Calculations on GaB3N2P2 (space group Amm2, #38) with LDA yield a volume per atom of 10.1 Å³ per atom.